Simulation summary

LaFe2AsN (Cmcm, No. 63); HSE; theoretical energy band gap 0.00 eV
Hf3PtS8 (P2/m, No. 10), sheet, 2-layer; r²SCAN; theoretical energy band gap 1.39 eV
Ag3PO4 (R3c, No. 161); HSE (remark: doubtful); theoretical energy band gap 1.80 eV
AgLiCdSiSe2S2 (P1, No. 1); mBJ; theoretical energy band gap 2.42 eV
Sc3Pt2In (P4/mmm, No. 123), (101)-oriented surface, 12.6 Å thin film; GGA-PBEsol; theoretical energy band gap 0.00 eV
Mg3BN3 (P4/mmm), (110) surface, 6.5 Å film; HISS; theoretical energy band gap 2.12 eV
ScAu2Si (Cmcm, No. 63), (001)-oriented surface, 10.4 Å thin film; HSE; theoretical energy band gap 0.00 eV
CaMg2Cu4, (100) film, thickness ≈ 8 Å, indices referred to the ordered cell, Au substituted for the outermost Cu; HSE; theoretical energy band gap 0.00 eV
BaAl2Te4 (P4/nbm, No. 125), (100)-oriented surface, 4.2 Å thin film; HISS; theoretical energy band gap 3.13 eV
Sc3RuGa2Zn3 (P-62m, No. 189); HSE; theoretical energy band gap 0.00 eV
V2Mo13 (P-1, No. 2), (001)-oriented surface, 12.7 Å thin film; HSE; theoretical energy band gap 0.00 eV
Zr2TaNb3N2 (Imma, No. 74); HSE; theoretical energy band gap 0.00 eV
Nb2Ru, (001) film, about 10 Å thick, with Al for the outermost Nb; HSE; theoretical energy band gap 0.00 eV
Ba6Au3Sb2As (Immm, No. 71); DFT-LDA; theoretical energy band gap 0.48 eV
Hf3RuPd2 (P4/mmm, No. 123), (110)-oriented surface, 4.5 Å thin film; r2SCAN+SOC; theoretical energy band gap 0.00 eV
IrAsTe, (010) film, approximately 12 Å thick; GW (G₀W₀@PBE); theoretical energy band gap 1.02 eV